We ran LDA (VWN) on Sc2Br4ICl (Cm, monoclinic) (remark: doubtful: it includes the strain energy of another functional's geometry) and found that its enthalpy of mixing ΔH_mix from the C2/m end members ScBr2I and ScBr2Cl is 2.152 meV per atom.